compound  symmetry  system  theory  remark  result
trigonal VHfTaC3  #156  neutral Hf vacancy defect (Va_Hf) (site 1 of 2), pure-element reservoirs, 48-atom supercell  MACE-MPA-0 (machine-learned potential)  -  formation energy 5.6 eV
rhombohedral La4Cs4SeS3Te4  #160  -  HSE06  -  heat of formation -1.9 eV per atom
tetragonal NbRuCoAl  #99  neutral Al antisite on the Nb site (Al_Nb) (next to 1 Al, 8 Co and 5 Nb), 48-site supercell  r2SCAN  not the ground state  mean radial displacement of the defect's first coordination shell (positive outward) -0.022 angstrom; greatest distance moved by any host atom 0.049 angstrom
tetragonal InAl3Sb4  #121  neutral Al vacancy defect (v_Al) (site 1 of 2), pure-element reservoirs, 32-atom supercell  PBEsol  -  formation energy 2.4 eV
tetragonal Ba4Rh2Ag  #122  substitutional Au impurity at the Ag site (Au_Ag), sublattice concentration 1/4  HSE06  doubtful: it includes the strain energy of another functional's geometry  substitution energy -1.0 eV
B20 PtAl  #198  substitutional Sb impurity at the Pt site (Sb_Pt), sublattice concentration 1/16  TASK  -  density of states within about 0.4 eV of the Fermi energy 0.216 states/eV per atom
tetragonal Ti5In2Sn  #139  (100) slab, film 6.2 angstroms in thickness  PBEsol  -  density of states within about 0.2 eV of the Fermi energy 1.519 states/eV per atom
tetragonal Ti5IrGa2  #139  substitutional Al impurity at the Ga site (Al_Ga), with 25% aluminum  LDA  -  density of states within about 0.4 eV of the Fermi energy 0.875 states/eV per atom
tetragonal Zr4TiC5  #139  (110) slab, film 4.6 angstroms in thickness  PET-OMat-S (machine-learned potential)  -  surface energy σ 1.5 J m⁻²
tetragonal GaAl4N2P3  #119  -  HISS  -  computed lowest direct band-gap energy E_dir 1.007 eV
monoclinic In2SSe2  #12  freestanding sheet, 1 ML  r²SCAN+D3(BJ)  -  cleaving energy 0.3 J m⁻²
tetragonal ScTiCu4Al2  #123  -  HSE06  -  density of states within about 0.4 eV of the Fermi energy 0.230 states/eV per atom